{"compound": "a-HfO2 (6.7 OH/nm²) bearing O-MoOF3* from O-H* + MoOF4 → O-MoOF3* + HF", "system": "reaction MoOF3* + H2 → MoHOF2* + HF, supercell area 1.19 nm², p_gas = 10 Pa", "method": "transition-state theory on HSE06-D3(BJ)//r²SCAN+rVV10", "remark": "not checked against measurements; an unconfirmed saddle; one patch of a glass that a learned potential made; the precursor's own reaction is doubtful; with estimated vibrations", "Arrhenius Ea of the reaction from the adsorbed state at 250 °C [eV]": 1.05, "log10[k(250 °C)/s⁻¹] for the adsorbed precursor state reacting": 1.9, "log10 of the reverse rate constant in s⁻¹ at 250 °C": 12.4, "log10 of the reactive sticking coefficient at 250 °C": -11.0}
{"compound": "amorphous SiO2 with 4.1 OH per nm²", "system": "dicobalt hexacarbonyl tert-butylacetylene adsorbed on a full inhibitor layer of (dimethylamino)trimethylsilane (bound by SiMe3(NMe2) + H* → SiC3H9* + C2H7N; 2.8 per nm²), less one molecule per cell,, 1.45 nm² cell", "method": "HSE06-D3(BJ)//r²SCAN+rVV10", "remark": "not checked against measurements; one patch of a glass that a learned potential made; the slab has a lower form", "molecular adsorption energy (negative if bound) [eV]": -0.94}
{"compound": "Ru(0001), with a quarter layer of O in hcp hollows (2×2)", "system": "reaction Ru(EtCp)2 → C14H17Ru* + H* (by C-H scission, with the H going to the surface's O; Ru(EtCp)2 = bis(ethylcyclopentadienyl)ruthenium) at a full inhibitor layer of aniline (bound by aniline → C6H6N* + ½ H2; 4.0 per nm²), 1.76 nm² cell", "method": "optB88-vdW//r²SCAN+rVV10", "remark": "not checked against measurements; the inhibitors move aside, over an unknown barrier", "ETS relative to the separated reactants [eV]": 1.63, "activation barrier relative to the adsorbed state [eV]": 2.48, "shift of the transition-state energy by the inhibitor, inhibited less uninhibited surface, each at its best site [eV]": 2.34, "energy of the adsorbed products relative to the separated reactants [eV]": 1.17}
{"compound": "Mo (110), bare", "system": "reaction MoF6 → MoF6* (between the inhibitors) at a full inhibitor layer of trimethoxy(propyl)silane (bound by Si(nPr)(OMe)3 → SiC5H13O2* + CH2O* + ½ H2; 2.0 per nm²), supercell area 1.54 nm², p_gas = 10 Pa", "method": "transition-state theory on rev-vdW-DF2//r²SCAN+rVV10", "remark": "not checked against measurements; from a constrained structure, not a true saddle; other bonds change too; the adsorbed precursor is ionized, so this holds only at about one per cell; the top may be a constrained point on the way into the layer; with estimated vibrations", "log10(net TOF / s⁻¹) at 250 °C, without competing reactions": 4.2, "log10(net TOF / s⁻¹) at 400 °C, without competing reactions": 4.1, "log10(net TOF / s⁻¹) at 550 °C, without competing reactions": 4.1}
{"compound": "bare TiN(100) slab", "system": "reaction [C4H9S]* + Co(CO)3(NO) → [C4H9S]Co(CO)2(NO)* + CO at a full inhibitor layer of butanethiol (bound by BuSH → C4H9S* + ½ H2; 5.6 per nm²), 1.78 nm² supercell", "method": "r²SCAN+rVV10", "remark": "not checked against measurements; other bonds change too; the reference layer relaxed to a lower form", "ΔEr for non-interacting reactants going to non-interacting products [eV]": 2.20}
{"compound": "bare W(110)", "system": "reaction MoCl5 → MoCl4* + Cl* at a full inhibitor layer of aniline (bound by aniline → C6H6N* + ½ H2; 2.7 per nm²), 1.48 nm² cell, gas at 10 Pa", "method": "transition-state theory on optB88-vdW//r²SCAN+rVV10", "remark": "not checked against measurements; from a constrained structure, not a true saddle; its electronic state is in doubt; other bonds change too; the inhibitors move aside, over an unknown barrier; the product can fall back, so it assumes a further step that takes 1 s; with estimated vibrations", "log10(net TOF / s⁻¹) at 250 °C, without competing reactions": -1.0, "log10(net TOF / s⁻¹) at 400 °C, without competing reactions": -0.6, "log10(net TOF / s⁻¹) at 550 °C, without competing reactions": -0.3}
{"compound": "Cu (111), bare", "system": "tris(tert-butoxy)(hydroxy)silane adsorbed on a full inhibitor layer of butanethiol (bound by BuSH → C4H9S* + ½ H2; 6.1 per nm²), less one molecule per cell,, 1.48 nm² supercell", "method": "transition-state theory on optB88-vdW//r²SCAN+rVV10", "remark": "not checked against measurements; with estimated vibrations", "log10(k_des/s⁻¹) for molecular desorption at 150 °C": 10.3, "log10(k_des/s⁻¹) for molecular desorption at 250 °C": 12.1}